DFT results

According to transition-state theory on rev-vdW-DF2//r²SCAN+rVV10, the reaction Hf(NMe2)4 → Hf(NMe2)3* + NMe2* (Hf(NMe2)4 = tetrakis(dimethylamido)hafnium) at a full inhibitor layer of hexafluoroacetylacetone (enol) (bound by Hhfac → C5HO2F6* + ½ H2; 2.7 per nm²) on Cu(111) (clean surface) (1.48 nm² cell, gas at 10 Pa) (remark: not checked against measurements; from a constrained structure, not a true saddle; the inhibitors move aside, over an unknown barrier; with estimated vibrations) has a log10 k_fwd (k_fwd in s⁻¹, adsorbed reactant) at 250 °C of -11.2. At the rev-vdW-DF2 level, the elementary step CHCH(O)CHC* + O* → CCHCH(C)O* + OH* on Ir(111) (remark: this method missed its lab check; a much lower path may exist) shows an activation energy relative to the separately adsorbed reactants of 1.52 eV. According to r²SCAN ΔSCF on r²SCAN+rVV10 geometries, a C atom (bonded to 3 H and Si; one of 2 alike) of intact adsorbed SiMe2Cl2 on Ru(0001)-(2×2) with 0.25 ML of O in hcp sites (coverage 0.99 per nm²) (remark: not checked against measurements; at best metastable, as a reacted form is lower) has a core-level C 1s binding-energy shift (relative to C bonded to 3 H and Si in gaseous SiMe2Cl2, after adding the adsorbate-free surface's work function) of -0.91 eV, an initial-state part of the C 1s shift (relative to C bonded to 3 H and Si in gaseous SiMe2Cl2, after adding the adsorbate-free surface's work function) of 0.67 eV and a final-state (screening) part of the C 1s shift (relative to C bonded to 3 H and Si in gaseous SiMe2Cl2, after adding the adsorbate-free surface's work function) of -1.58 eV. According to rev-vdW-DF2, Au_ads on the S surface of free-standing monolayer 2H-WSSe (Janus) has a q at EF = E_VBM + Eg/2 of 0.00 e. At the harmonic transition-state theory on rev-vdW-DF2 level, the reaction Mo(N(CH3)2)4* + H* → Mo(N(CH3)2)3* + HN(CH3)2* on Mo(110) (remark: this method missed its lab check on barriers) shows a base-10 logarithm of the per-site forward rate constant in s⁻¹ at 200 °C and unit coverages of -1.6, a base-10 logarithm of the per-site forward rate constant in s⁻¹ at 300 °C and unit coverages of 1.0, a base-10 logarithm of the per-site forward rate constant in s⁻¹ at 400 °C and unit coverages of 2.8 and a common logarithm of the rate constant of the back reaction in s⁻¹ per site, at 300 °C and unit coverages of -6.2. According to transition-state theory on r²SCAN+rVV10, tetrakis(dimethylamido)hafnium adsorbed on a full inhibitor layer of aniline (bound by aniline + OH* → C6H6N* + H2O; 4.5 per nm²) on a-Al2O3 with an OH site density of 7.2 sites/nm² (1.11 nm² cell) (remark: not checked against measurements; one patch of a glass that a learned potential made; the slab has a lower form; with estimated vibrations) has a log10 k_des (k_des in s⁻¹) for desorption of the intact molecule at 150 °C of 11.9. At the PBE0-D3(BJ)/SMD//B3LYP-D4 with 12 explicit outer waters level, the aqueous-phase conversion of [Co(H2O)6]³⁺ to [Co(C3H2O4)(H2O)4]⁺ by uptake of C3H2O4²⁻ and loss of 2 H2O (ligand, in any protonation state: malonate) (remark: the same calculation in ωB97M-V/SMD missed its lab check; the method's mean absolute error on like measurements is 2.2 log units; a structure keeps a stray imaginary mode) shows a log10 of the stability constant at 25 °C of 15.8. According to optB86b-vdW, 2L Ga2S3 (α-In2Se3 type, fourfold sides inward, AcBbA BcCaB) (sites lettered from the bottom, anions in capitals) (remark: not checked against measurements) has a VBM relative to the vacuum level above of -6.927 eV and an E_CBM w.r.t. the vacuum above the top surface of -5.375 eV. At the transition-state theory on ωB97M-V//r²SCAN+rVV10 level, the reaction O-SiMe3* + HfCl4 → O-HfCl3* + SiMe3Cl (inhibitor's displacement; following O-H* + SiMe3(NMe2) → O-SiMe3* + HNMe2; the grafted Si is bonded to one O of the surface) on α-cristobalite SiO2(101) surface with a single-silanol density of 4.9 nm⁻² (1.63 nm² cell) (remark: not checked against measurements) shows a lg(k/s⁻¹), adsorbed state → TS, at 400 °C of -2.5. According to HSE06-D3(BJ)//r²SCAN+rVV10 with a ωB97M-V cluster correction, the etch step (*Si)(*SiH)SiH2 + H(g) → (*Si)SiH3 + *SiH• (H• breaking the Si-Si chain bond; once the site has reacted with 1 H2) on Si(110) with a monolayer of H (one on each outermost Si atom) (1.25 nm² cell) (remark: not checked against measurements; other bonds change too) has a product energy relative to the separated reactants of -0.11 eV. At the r²SCAN+rVV10//rev-vdW-DF2 level, solid In(C5H7O3)3 (C5H7O3 has SMILES COC(=O)C=C(C)[O-]) (molecular crystal, space group P-1, 2 formula units per primitive cell, hypothetical packing copied from the Al analogue) (remark: the same calculation in rev-vdW-DF2 missed its lab check on differences between like compounds) shows a magnitude of the static lattice energy (vibrations neglected) of 149.5 kJ mol⁻¹ and a subl. enthalpy (298 K, ΔE_static − 2RT approximation) of 144.6 kJ mol⁻¹. At the r²SCAN+rVV10//rev-vdW-DF2 level, the reaction 3 RhCp(CO)2(g) + 8 SiH2I2(g) → Rh3Si4(s) + 3 CpH(g) + 4 SiI4(g) + 6 CO(g) + 13/2 H2(g) (remark: this method missed its lab check, putting depositions too far uphill) shows a ΔE_elec of reaction of -1.29 eV, a reaction Gibbs energy at 200 °C with all gaseous species at partial pressures of 1 bar of -5.96 eV, a reaction Gibbs energy at 300 °C with all gaseous species at partial pressures of 1 bar of -6.86 eV and a reaction Gibbs energy at 400 °C with all gaseous species at partial pressures of 1 bar of -7.75 eV. At the r2SCAN meta-GGA level, an O atom (bonded to 1 In, 1 Ga and 2 Zn; 2.87 Å from the defect) at interstitial H (charge +1; as a hydroxyl; nearest metals Zn at 2.5 Å, Zn at 2.5 Å, In at 2.6 Å, Zn at 2.7 Å and Ga at 3.1 Å) in glassy InGaZnO4 (remark: not checked against measurements; a learned potential made the glass; includes a lasting rearrangement of the glass; without the cell's charged background, about 0.2 eV higher per unit of positive charge; with the core hole its sign may differ) shows an initial-state O 1s core-level shift (CLS) from the mean O binding energy in the defect-free film of 0.13 eV and a ΔEB(O 1s, initial state) with respect to the same site in the defect-free cell of 0.00 eV. According to HISS, a-In-Ga-Zn-O (In:Ga:Zn = 1:1:4) containing an H_i defect (Fermi level at the conduction band minimum, against ½H2) (remark: a learned potential made the glass; not checked against measurements; some of its traps are shallow in r2SCAN, and may ionise in a larger cell) has a standard deviation of the formation energy over sites, charge state -1 of 0.49 eV. According to DFT-LDA, wurtzite GaN with 25% Be and 25% Sn on the cation sublattice (stress-free, one quasi-random Ga24Be12Sn12N48 cell) (remark: the same calculation in r2SCAN+rVV10 missed its lab check) has a high-frequency dielectric constant perpendicular to the c axis of 6.40 and an optical dielectric constant along the c-axis of 6.56. According to HSE06 + Boltzmann transport with a constant relaxation time, orthorhombic LuNiSi2 [Cmcm, #63] (r2SCAN structure, axes a < c < b) (remark: the same calculation in r2SCAN missed its lab check on Hall coefficients for a constant mean free path; a component's sign depends on the scattering that is assumed) has an ordinary low-field Hall coefficient RH for B ∥ a at 295 K (negative for electrons) of 3.31 ×10⁻¹⁰ m³/C, an ordinary low-field Hall coefficient RH for B ∥ b at 295 K (negative for electrons) of -0.296 ×10⁻¹⁰ m³/C, a low-field ordinary Hall coefficient RH at 295 K for B ∥ c of 1.20 ×10⁻¹⁰ m³/C and an orientationally averaged weak-field ordinary Hall coefficient at 295 K of 1.41 ×10⁻¹⁰ m³/C.